DFT results

| crystal | symmetry | case | measured | method | remark | result |
|---|---|---|---|---|---|---|
| ordered Hf0.5Zr0.5O2 | Pc, #7 | substitutional carbon impurity at the oxygen site neighboring a substitutional titanium impurity at the hafnium site, polar orthorhombic phase, Hf and Zr in alternate (001) planes, charge -2, on the O site with 2 Hf at 2.12 to 2.24 Å and 2 Zr at 2.15 to 2.26 Å, atom: C with 1 Ti at 1.88 Å, 2 Zr at 2.16 to 2.21 Å and 1 Hf at 2.21 Å, part of the defect | - | HSE06 ΔSCF on r2SCAN geometries | such values missed their lab check | core-level C 1s binding-energy shift (relative to C on O's site at charge -2) 0.56 eV |
| the reaction Hf(CH3NCH2)(N(CH3)2)2(Cp)* → Hf(N(CH3)2)2(Cp)* + CH3NCH2* on Hf/N-terminated HfN(100) | - | - | - | RPBE//rev-vdW-DF2 | this method puts whole depositions too far uphill | reaction energy (each species adsorbed separately) -0.28 eV |
| near-interface V_N–F defect in the Al2SiO5/GaN(0001) stack | - | 1.5 Å from the Al2SiO5/Ga-face GaN(0001) interface (interface 1), on the GaN side | - | HSE06 | one site in one model; its depth differs with its charge; not checked against measurements | binding energy (positive if bound) relative to a free F atom (charge 0 before and after) 5.05 eV; binding energy (positive if bound) relative to a free F atom (Fermi level at the CBM of GaN) 4.60 eV |
| 4H-SiC | P63mc | Mg on Si's site next to interstitial F, on the hexagonal site of Si, net spin 1 μB at charge -2 and 0 μB at charge -3 | - | HISS | one charge is never the lowest (negative U); the pair isn't bound at some charges; such values missed their lab check | vertical emission energy if radiative (electron capture at charge -2) 0.36 eV; vertical photoionization energy (electron release from charge -3) 1.90 eV; vertical emission energy if radiative (hole capture at charge -3) 1.78 eV; vertical photoionization energy (hole release from charge -2) 3.32 eV |
| cubic Y2O3 | - | substitutional calcium impurity at the yttrium site neighboring a substitutional hafnium impurity at the yttrium site, charge +1, spin 1/2, on the Y site with 6 O at a mean 2.28 Å and the Y site with 6 O at a mean 2.28 Å, about C1 symmetry, nucleus: O with 4 Y at 2.25 to 2.33 Å, 2.85 Å from the atom with the most spin | - | r2SCAN on HSE06 geometries | - | net spin on the atom (in its Voronoi cell) 0.083 electrons |
| SnS-type PbGeTe2 monolayer, GeTe side up and PbTe side down | - | polar distortion along the in-plane diagonal, lattice fully optimized | - | r2SCAN+rVV10 | not checked against measurements | energy relative to the polar form 24.96 meV per 4-atom cell |
| Ta2AlC | P63/mmc, #194 | B bound to the Ta vacancy | - | r2SCAN+rVV10 on rescaled r2SCAN geometries | not checked against measurements; the lowest interstitial has a host atom off its site, which may take a high barrier to reach; in the undisturbed crystal it would dissolve less, bind to vacancies more strongly and perhaps move faster; a site further from the vacancy may bind it more | log10 of the vacancies per host atom needed to trap half of the B (100 °C) -4.1; log10 of the vacancies per host atom needed to trap half of the B (400 °C) -2.9; log10 of the vacancies per host atom needed to trap half of the B (800 °C) -2.3 |
| amorphous Ga-Zn oxide (Ga:Zn = 5:1) | - | Ga atom (bonded to 4 O at 1.79 to 1.87 Å), defect-free, quenched sample 8 | - | LAK on r2SCAN geometries | such values missed their lab check; a learned potential made the glass; the sign means little, as η is near 1 | quadrupole coupling C_Q of ⁷¹Ga -15.2 MHz |
| diffusion of the interstitial O along the coincidence interface of RuAl(110) with Si-terminated 3C-SiC(111) | - | coincidence-site match of 13:20 surface cells, θ = 16.1°, SiC strain 0.8%, -1.3% | - | PBEsol | the same calculation in r2SCAN missed its lab check; an idealized interface | migration barrier (along [001]) 2.40 eV; migration barrier (along [1-10]) 2.40 eV; migration barrier in the easiest direction minus the bulk's 1.02 eV; migration barrier in the easiest direction minus the bulk's, plus the segregation energy -1.40 eV |
| amorphous Ga-Zn oxide (Ga:Zn = 1:1) | - | Ga atom (with a share of the trapped electrons; neighbours O at 1.87, 1.88 and 1.98 Å; nearest metal Ga at 2.54 Å; 2.83 Å from the defect) at interstitial H (charge -1; as a hydroxyl; nearest metals Ga at 2.4 Å, Ga at 2.6 Å, Zn at 2.7 Å, Ga at 2.8 Å and Ga at 2.8 Å) | - | r2SCAN ΔSCF | not checked against measurements; a learned potential made the glass; metals trap two of the electrons; without the cell's charged background, about 0.2 eV higher per unit of positive charge | core-level Ga 2p binding-energy shift (relative to its element's mean in the defect-free film) -0.56 eV |
| hexagonal La2O3 | P-3m1 | interstitial Pt, in the lowest form on its migration path | - | r2SCAN | a rival form or path lies close; not checked against measurements | lowest principal value of the elastic dipole (positive if it expands the crystal) (charge +2, Fermi level at the valence band top) 11.1 eV; middle principal value of the elastic dipole (positive if it expands the crystal) (charge +2, Fermi level at the valence band top) 11.9 eV; highest principal value of the elastic dipole (positive if it expands the crystal) (charge +2, Fermi level at the valence band top) 25.5 eV |
| baddeleyite (ZrO2) | - | substitutional titanium impurity at the zirconium site neighboring an oxygen vacancy, charge +1, spin 1/2, on the O site with 3 Zr at a mean 2.09 Å, about C1 symmetry, nucleus: O with 1 Ti at 2.12 Å and 3 Zr at 2.14 to 2.25 Å, 2.12 Å from the atom with the most spin | - | HSE06 | - | principal ¹⁷O hyperfine value (smallest in size) -1.00 MHz; principal ¹⁷O hyperfine value (middle in size) -1.44 MHz; principal ¹⁷O hyperfine value (largest in size) -9.62 MHz; core-polarization part of the isotropic ¹⁷O hyperfine coupling 0.97 MHz |
| SiH3CH3 adsorbed on silicon-terminated PtSi(011) (lattice axes b < a < c) with a precoverage of 5.1 F per nm² | - | in-plane cell area 1.58 nm² | - | r2SCAN+rVV10//rev-vdW-DF2 | the same calculation in rev-vdW-DF2 missed its lab check on clean surfaces; it may split as it lands | adsorption energy (negative if bound) -0.48 eV |
| C dangling-bond centre (C adatom over second-layer C, three Si neighbours) near the SiO2 interface of polar-face 4H-SiC | - | 0.5 Å into the amorphous SiO2 from interface 1, the Si face, (0001), of 4H-SiC against SiO2, total charge 0, reaction: C• + H2 → C-H + H | - | LC-ωPBE | one path at one site in one model; the same calculation in HSE06 missed its lab check | reaction energy from separated reactants to separated products -0.19 eV |
| Ge-I | - | substitutional antimony impurity neighboring oxygen at an interstitial site, at the measured lattice, charge +1, C1 symmetry, local vibrational mode: the 2nd highest of 2 | - | PBEsol | - | harmonic wavenumber (64-site cell, one k-point) 428 cm-1 |
| GaAlAs2 (P-4m2) at a substitutional Si doping level of 1.4×10²¹/cm³ (6.25% of As positions) | - | ordered alloy phase, periodic dopants in the neutral charge state, undoped r2SCAN lattice vectors, spin-orbit effects omitted | - | HSE06 on r2SCAN geometries | this method missed its lab check | calculated change in the band gap on doping (between the host-like band edges) -0.113 eV |
| gaseous MnO2Cl | - | name: chlorodioxomanganese | - | B2GP-PLYP-D3(BJ)//ωB97X-D3(BJ) | not checked against measurements; the double hybrid and the other functionals disagree; a ground state's spin is unsure; spin-contaminated; this method's vertical and adiabatic electronic energies are in an impossible order, so at least one is poor | adiabatic electron affinity 1.99 eV |
| amorphous GeSe2 | - | reaction Ge-Se + NH3 → Ge-NH2 + H-Se of one molecule with one Ge-Se bond, at one 2.38 Å bond picked as typical, with the attacked Ge bonded to 4 Se, and the leaving Se to 2 Ge at an angle of 80° to the bond, at the transition state | - | r2SCAN+rVV10 | a learned potential made the glass; a higher saddle may lie on the way | imaginary wavenumber with the rest of the glass held still 194 cm-1; distance from the attacked Ge to the leaving Se 3.67 Å; distance from the attacked Ge to the molecule's N 1.84 Å; distance from the molecule's N to the transferred H 2.26 Å; distance from the leaving Se to the transferred H 1.48 Å |
| the aqueous cleavage of the Si-N bond of Si(OH)3-N(CH3)SiH3 (a cluster model of SiCN) by water | - | 3 further explicit waters, in pure water, associative path | - | ωB97M-V/SMD//B3LYP-D4 | this method missed its lab check | electronic energy of the reactant complex relative to the separated reactants -42.4 kJ/mol; electronic energy of the first transition state relative to the separated reactants (Si-O forms) 20.7 kJ/mol; electronic energy of the intermediate relative to the separated reactants (adduct) 9.9 kJ/mol; electronic energy of the second transition state relative to the separated reactants (Si-N breaks and 3 H transfers) 29.8 kJ/mol; electronic energy of the product complex relative to the separated reactants -74.4 kJ/mol |
| Ti diffusion along the symmetrical [1-10] tilt boundary (Σ = 3, (112) boundary plane) in body-centred cubic Mo | - | - | - | PBEsol | the same calculation in r2SCAN missed its lab check | migration barrier of the pair of substitutional Ti and a vacancy on Mo sites (along [1-10]) 1.37 eV; migration barrier of the pair of substitutional Ti and a vacancy on Mo sites (along [11-1]) 1.23 eV |
| the reaction CHCHC(CC)CC* → CCHC(CC)CC* + H* on Al/Ru-terminated RuAl(110) | - | - | - | harmonic transition-state theory on RPBE//rev-vdW-DF2 | - | log10 of the forward rate constant in s⁻¹ (200 °C) 10.9; log10 of the forward rate constant in s⁻¹ (300 °C) 11.4; log10 of the forward rate constant in s⁻¹ (400 °C) 11.7; log10 of the backward rate constant in s⁻¹ (300 °C, per site at unit coverages) 8.7 |
| O-deficient site (V_O) with added H close to the a-HfO2/a-In3GaZn2O8 interface | - | a-HfO2 side of interface 1, d = 0.1 Å | - | HISS | one site in one model; the defect moves or rebonds away from this site; a lower structure may be missing; the passivant doesn't stay bonded at the defect; includes a wider rearrangement of the stack; not checked against measurements | binding energy (positive if bound) relative to a free H atom (charge +2 before and after) 1.74 eV; binding energy (positive if bound) relative to a free H atom (Fermi level at mid-gap of amorphous In3GaZn2O8) 4.17 eV; binding energy (positive if bound) relative to a free H atom (Fermi level at the CBM of amorphous In3GaZn2O8) 2.58 eV |
| clean NiSi(010) (Pnma setting, b the shortest axis) | - | Zr atom (bonded to 4 N, and to Ni and Si of the surface) of intact adsorbed Zr(NMe2)4, areal coverage of 0.44 per square nanometer | - | RPBE ΔSCF on r2SCAN+rVV10 geometries | not checked against measurements; the thin slab distorts; the surface is metastable, as it has a lower form; partly dissociated, with a bond stretched by over 18%; less sure for a transition metal in a compound | core-level Zr 3d5/2 binding-energy shift (relative to Zr bonded to 4 N in gaseous Zr(NMe2)4, after adding the adsorbate-free surface's work function) -0.10 eV |
| hydroxylated wurtzite ZnO(10-10) with 3.0 terminal OH, 3.0 bridging OH and 3.0 H2O per nm² | - | Ti atom (in Cl3Ti; bonded to 3 Cl, and to 2 O of the surface) of the adsorbed product of the step O-H* + TiCl4 → O-TiCl3* + HCl, areal coverage of 0.75 per square nanometer | - | HSE06 ΔSCF on r2SCAN+rVV10 geometries | not checked against measurements; the product may have lower forms; less sure, as electrons probably drifted into a level that the hole pulls down; less sure for a transition metal in a compound | core-level Ti 2p3/2 binding-energy shift (relative to Ti bonded to 4 Cl in gaseous TiCl4) -2.99 eV |
| SnO2 | P42/mnm | rutile-type structure | a = 4.72, c = 3.16 Å (rutile type) | r2SCAN | - | lattice constant a 4.762 Å; lattice constant c 3.203 Å |
| amorphous InGaZnO_x (In/Ga/Zn molar ratio 3/2/1) | - | Ga atom (bonded to 4 O; 2.33 Å from the defect) at interstitial H (charge +1; as a hydroxyl; nearest metals Ga at 2.3 Å, Zn at 2.5 Å, Ga at 2.7 Å, In at 2.7 Å and Ga at 3.0 Å) | - | HSE06 on r2SCAN geometries | such values missed their lab check; a learned potential made the glass | quadrupole coupling C_Q of ⁷¹Ga -17.0 MHz |
| h-BN | - | substitutional silicon impurity at the boron site neighboring hydrogen at an interstitial site, at the measured lattice, charge +1, spin 1/2, about Cs symmetry, nucleus: N with 2 B at 1.43 to 1.44 Å and 1 Si at 1.69 Å, 1.69 Å from the atom with the most spin, mean of 2 alike | - | HSE06 | this charge is never the stable one | net p spin on the atom (in its PAW sphere) 0.036 electrons |
| tetragonal SrTiO3 | I4/mcm | Cr on Ti's site, charge -1, spin 3/2, about C1 symmetry, nucleus: Ti with 6 O at 1.91 to 2.02 Å, 3.88 Å from the atom with the most spin, mean of 3 alike | - | PBEsol on HSE06 geometries | not checked against measurements; some of the distortion may be the host's own; its structure isn't quite that of the measured centre | quadrupole coupling eQVzz/h of ⁴⁷Ti -4.67 MHz |
| elementary step AlI* → Al* + I* on the mixed Al/Rh-terminated RhAl(110) surface bearing 8.9 pre-adsorbed O per nm² | - | in-plane cell area 1.01 nm² | - | rev-vdW-DF2 | this method puts whole depositions too far uphill; the surface itself rearranges; may include a further rebuilding of the surface | reaction energy (each species adsorbed separately) -0.01 eV |
| ZnInGaO4 | R3m, #160 | substitutional platinum impurity at the gallium site, ordered structure, neutral charge state, 2S = 1, defect density 1×10²⁰ cm⁻³, orientationally averaged | - | r2SCAN + T-matrix and Boltzmann transport | this method missed its lab check; leaves out scattering by the defect's spin or reorientation; the real, disordered material conducts heat much less well | lattice thermal conductivity at 300 K (free paths limited by boundaries to 20 nm) 4.59 W/(m K); lattice thermal conductivity at 300 K (free paths limited by boundaries to 100 nm) 7.02 W/(m K); lattice thermal conductivity at 300 K (free paths limited by boundaries to 1000 nm) 10.7 W/(m K) |
| fluorite CaF2 | - | substitutional oxygen impurity at the fluorine site neighboring interstitial fluorine, charge -1, C3v symmetry, local vibrational mode: the highest of 3, shared by the defect's O and F | - | r2SCAN | - | share of the mode's kinetic energy (on the defect's O) 0.65; share of the mode's kinetic energy (on the defect's F) 0.17; share of the mode's kinetic energy (on a Ca 2.32 Å from the defect's O) 0.03; angle of the motion from a ⟨111⟩ direction (for the defect's O) 0 degrees |
| TiC | Fm-3m, #225 | iodine at an interstitial site, ground-state site, kick-out geometry with I on the C site, I neighbors: 6 Ti and 13 C, matrix C shifted off-lattice | - | r2SCAN | - | vibrational energy ħω of I in the fixed host (lowest of three modes) 28 meV; vibrational energy ħω of I in the fixed host (middle of three modes) 29 meV; vibrational energy ħω of I in the fixed host (highest of three modes) 31 meV |